DFT results

LiCaN (lithium calcium nitride) (space group Pnma, no. 62) by PBE → cell volume per atom 14.4 A^3/atom
Li2CoSiO4 (space group P21) by r²SCAN+U → cell volume per atom 10.3 A^3/atom
rhombohedral CsGeCl3 (space group R3m) by HSEsol → cell volume per atom 31.2 A^3/atom
Sr2Rh9B6 (strontium rhodium boride) (space group P6/mmm, no. 191) by r2SCAN → cell volume per atom 13.8 A^3/atom
NbTaOs2K4O12 (space group I41/amd, no. 141) by HSE06+D3 → cell volume per atom 11.9 A^3/atom
CaNiF5 (calcium nickel fluoride) (space group C2/c, no. 15) by PBE → cell volume per atom 14.2 A^3/atom
MnInCl3 (manganese indium chloride) (space group Pm-3m, no. 221) by r2SCAN → cell volume per atom 25.0 A^3/atom
intermetallic YScCuZn (space group P4/nmm, no. 129) by PBEsol → cell volume per atom 19.1 A^3/atom